DFT results

rev-vdW-DF2//r²SCAN+rVV10 predicts that tetrakis(dimethylamido)hafnium adsorbed on a full inhibitor layer of acetone (bound by acetone → C3H5O* + ½ H2; 4.7 per nm²), less one molecule per cell, on clean W(110) surface (lateral cell area: 1.48 nm²) (remark: not checked against measurements) has an energy change on adsorption of the intact molecule (negative if bound) of -0.79 eV.